First-principles data

At the HSE06@PBE level, a sheet of In4Se3S shows a calculated minimum direct energy gap of 2.352 eV.